{"formula": "NaBiTe2", "sg": "R-3m", "xc": "r²SCAN, of the electrons alone, at long wavelengths", "birefringence Δn": 1.041, "real part of the refractive index": 3.461}
{"formula": "(11-22)-oriented SrCuGe surface", "sg": "P-6m2", "xc": "DFT (r2SCAN)", "vacuum work function [eV]": 3.43}
{"formula": "TaMo7", "sg": "Immm", "xc": "the Boltzmann equation for a metal (on r²SCAN's electron-phonon coupling, with PBEsol's spin-orbit correction)", "electron mean free path λ at 300 K (r2SCAN, with any SOC correction) [nm]": 15.1, "phonon-limited electrical resistivity at 300 K (r2SCAN, including any spin-orbit correction) [μΩ-cm]": 6.47, "r2SCAN resistivity of a square wire of width 8 nm at 300 K, including any spin-orbit correction [μΩ-cm]": 15.2, "Drude relaxation time at 300 K (r2SCAN, with any spin-orbit correction) [fs]": 15.5, "maximum-to-minimum directional resistivity ratio": 1.28, "ρel-ph (T = 300 K, lowest-resistivity direction) [μΩ-cm]": 5.90}
{"formula": "Fe2CoAl", "sg": "P4/nmm", "xc": "Meep, on r²SCAN", "extinction ratio of the wire grid at 193 nm [dB]": 21.3, "transmission of the wire grid at 193 nm [%]": 27}
{"formula": "(001)-oriented SnTe5 surface", "sg": "P2/m", "xc": "r²SCAN+rVV10", "vacuum work function [eV]": 4.73}
{"formula": "GaAlN2", "sg": "P3m1", "case": "temperature: 300, carriers: electrons, doping: 19", "xc": "r²SCAN's bands with HSE06's correction to the gap (with spin-orbit coupling)", "computed Eg^SOC [eV]": 4.24}
{"formula": "NiV2Te2O10", "sg": "P-1", "xc": "HSE06, on the structure from r²SCAN, of the electrons alone, at long wavelengths", "birefringence Δn": 0.277, "real part of the refractive index": 2.295}
{"formula": "orthorhombic potassium thioantimonate", "xc": "DD-RSH-CAM with spin-orbit coupling", "offset of the lowest direct gap above the band gap calculated with DD-RSH-CAM [eV]": 0.00}
{"formula": "(310)-oriented UMn surface", "sg": "Fd-3m", "xc": "DFT (r2SCAN)", "surface formation energy [J m⁻²]": 2.08}
{"formula": "(310)-oriented Zr2Co2In surface", "sg": "P4/mbm", "xc": "DFT (r2SCAN)", "vacuum work function [eV]": 3.97}
{"formula": "K3GdI6", "sg": "C2", "xc": "r²SCAN+rVV10, at 0 K, by one route", "spontaneous polarisation [μC/cm2]": 3.6}
{"formula": "hexagonal zinc telluride", "sg": "P63mc", "measured": "ZnTe (cubic, F-43m): thermal conductivity = 0.18 W/(cm K), or 18 W/(m K) (300 K)", "xc": "Boltzmann equation in r²SCAN", "coherence fraction κC/(κP + κC) at 300 K from r2SCAN BTE calculations [%]": 0.27, "anisotropy factor κ_lat(max)/κ_lat(min) at T = 300 K from the BTE with the r2SCAN meta-GGA": 1.03, "lattice contribution to the thermal conductivity along the least conducting axis at 300 K, calculated by solving the BTE with the r²SCAN functional [W/m-K]": 15.68, "⟨Γ/ω⟩ (phonon BTE, r2SCAN, 300 K) [%]": 0.96, "r2SCAN direction-averaged lattice thermal conductivity κL at 300 K [W/m-K]": 15.8}